When the (100) surface plane of LiSrBi (No. 129) (t_film = 9.6 Å) is calculated with PBEsol, the average distance from each atom to its closest neighbor is 2.951 angstrom, the extent of the slab's atomic coordinates along the surface normal is 7.274 angstrom and the shortest nearest-neighbor distance is 2.733 angstrom. We ran PBEsol on LaY2In3 (P4/mmm) and found that its wavenumber of the lowest-lying optical phonon at the Brillouin zone centre (negative if imaginary) is 69.10 1/cm. When the (110) surface of Y3AlN (Cmcm) (13.6 Å film) is calculated with HSE06, the density of electronic states g(E) within roughly 0.4 eV on either side of the Fermi level is 0.546 states/eV per atom. We ran PET-OMAD-S (machine-learned potential) on Zr3AlN (No. 63) and found that its Voigt–Reuss–Hill shear modulus is 75.71 GPa, its modulus of elasticity (Hill average) is 188.8 GPa, its Hill-averaged Poisson ratio is 0.247, its polycrystalline longitudinal sound velocity is 6.063 km s⁻¹, its transverse elastic wave velocity in the polycrystal is 3.517 km s⁻¹ and its ΘD (elastic) is 451.3 K. We ran LDA on a neutral Zn monovacancy in MgZnS2 (No. 122) (32-atom supercell) (remark: doubtful: the moment doesn't fit the electron count, so bands are partly filled on this k-mesh) and found that its cell spin magnetic moment is 1.203 Bohr magnetons and its maximum local spin moment is 0.263 Bohr magnetons. We ran r2SCAN+rVV10 on a neutral O interstitial defect in TaMoCN (No. 164) (32-atom supercell) and found that its density of electronic states g(E) within roughly 0.4 eV on either side of the Fermi level is 0.330 states/eV per atom. We ran PBEsol on AuAg4 (No. 166) and found that its stiffness matrix element C33 is 198.9 GPa, its stiffness matrix element C44 is 27.89 GPa, its Hill-averaged Poisson ratio is 0.374, its polycrystalline longitudinal sound velocity is 3.781 km s⁻¹, its transverse elastic wave velocity in the polycrystal is 1.695 km s⁻¹ and its ΘD (elastic) is 222.7 K. When the (100) surface plane of HfFeGe (No. 139) (t_film = 3.7 Å) is calculated with r2SCAN (remark: doubtful: it includes the strain energy of another functional's geometry), the surface energy per unit area is 2.30 J m⁻². We ran PET-MAD-S 1.6+D3(BJ) (machine-learned potential) on a Br substitutional on Te (site 2 of 4) in Cd4ZnSTe4 (No. 8) (sublattice concentration 1/12) and found that its ΔE_sub is 0.12 eV. When Se substituting for Cl (site 1 of 2) in Li6NCl3 (P-3m1) (1 in 12) is calculated with r2SCAN, the cell length a is 3.640 angstrom, the lattice parameter c is 12.32 angstrom, the ⟨d⟩ from the doped site to its 6 NNs is 2.440 angstrom and the lattice volume change on a per-atom basis is 0.670 %. We ran r2SCAN on MnZnSnSe4 (No. 74) and found that its cell length a is 7.665 angstrom, its lattice constant b is 7.826 angstrom and its lattice parameter c is 11.09 angstrom. When a neutral Ca monovacancy (16-fold site) in Ca3Pt7Cu2 (No. 12) (36-site supercell, all Δμ = 0 relative to the elemental phases) is calculated with PBEsol, the formation energy is 3.38 eV. When the (100) surface plane of TiFePt2 (No. 139) (t_film = 3.8 Å) is calculated with WC (remark: doubtful), the calculated band gap is 0.00 eV. We ran r2SCAN+SOC on a Nb substitutional on Ta (site 1 of 2) in TaWMoP3 (No. 187) (sublattice concentration 1/6) and found that its density of electronic states g(E) within roughly 0.4 eV on either side of the Fermi level is 0.415 states/eV per atom. When a Br substitutional on Cl in a sheet of TlOCl (sublattice concentration 1/8) is calculated with r2SCAN+rVV10, the ΔE_sub is 0.15 eV. We ran PBEsol on the (10-11) surface of Mo3N2 (R-3m) (7.3 Å film) and found that its vacuum work function is 4.65 eV. We ran MACE-MPA-0 (machine-learned potential) on LaRh6In5 (Cmmm) and found that its Voigt–Reuss–Hill shear modulus is 34.48 GPa, its modulus of elasticity (Hill average) is 94.84 GPa, its Hill-averaged Poisson ratio is 0.376, its polycrystalline longitudinal sound velocity is 4.103 km s⁻¹, its transverse elastic wave velocity in the polycrystal is 1.832 km s⁻¹ and its ΘD (elastic) is 235.1 K. We ran AK13 on a Te substitutional on Sb (site 3 of 3) in GaAl5As3Sb3 (No. 25) (sublattice concentration 1/6) and found that its calculated largest gap near EF is 1.629 eV and its calculated energy gap between occupied and unoccupied states is 0.000 eV. We ran r2SCAN on Si substituting for In in Ba2Zn4InGe3 (P-4m2) (1 in 4) and found that its density of electronic states g(E) within roughly 0.4 eV on either side of the Fermi level is 0.261 states/eV per atom. When a neutral Ca monovacancy in CaIn6Sn (No. 123) (32-site supercell, all Δμ = 0 relative to the elemental phases) is calculated with HSE06 (remark: doubtful: it includes the strain energy of another functional's geometry), the formation energy is 1.68 eV. When Nb2MoCo (No. 225) is calculated with PBEsol, the cell length a is 6.239 angstrom. When a neutral Pt monovacancy in CoPtNiSi3 (No. 160) (24-atom supercell) is calculated with r2SCAN, the average outward relaxation of the first-neighbor shell around the defect is -0.015 angstrom and the maximum change in position of a host atom is 0.063 angstrom. We ran r2SCAN on RbNaPb2Sb2 (No. 8) and found that its mean atomic volume is 36.8 Å^3/atom. When the (11-20) surface of RaAs2O6 (P-31m) (9.9 Å film) is calculated with HSE06, the average distance from each atom to its closest neighbor is 1.877 angstrom, the extent of the slab's atomic coordinates along the surface normal is 9.546 angstrom and the shortest nearest-neighbor distance is 1.646 angstrom. When a neutral Pb-on-Cl antisite defect in RbPbSbCl6 (No. 149) (27-site supercell, all Δμ = 0 relative to the elemental phases) is calculated with PBEsol, the formation energy is 2.63 eV. We ran r2SCAN on a 2D form of WSSe (No. 62) (1L) and found that its me* is 0.31 m0. When Cs2PtF6 (No. 164) is calculated with r2SCAN, the formation energy per atom is -2.40 eV atom⁻¹. We ran rMS-RPBEl on Ti4GaSiC2 (No. 187) and found that its density of electronic states g(E) within roughly 0.4 eV on either side of the Fermi level is 0.361 states/eV per atom. We ran PBEsol on the (11-20) surface plane of Ti4InGeN2 (No. 187) (t_film = 6.0 Å) and found that its surface energy per unit area is 2.08 J m⁻². We ran HSE12s on Ni2ZrGe2 (No. 139) and found that its density of electronic states g(E) within roughly 0.2 eV on either side of the Fermi level is 0.356 states/eV per atom. We ran r2SCAN on Li2MnTeO6 (C2) and found that its cell length a is 5.141 angstrom, its lattice constant b is 8.564 angstrom and its lattice parameter c is 5.250 angstrom. We ran PBEsol+DMFT on a vanadium substitutional on In in rock-salt InSe (No. 225) (6.25% V-doped) and found that its largest screened d-shell local moment in the paramagnetic phase is 2.986 Bohr magnetons and its largest instantaneous d-shell magnetic moment is 3.150 Bohr magnetons.